{"compound": "Hf₂SbTe₂", "space_group": "R3̄m, no. 166", "method": "r²SCAN+rVV10", "nearest-neighbour Hf–Sb distance [Å]": 2.88, "nearest-neighbour Hf–Te distance [Å]": 2.88}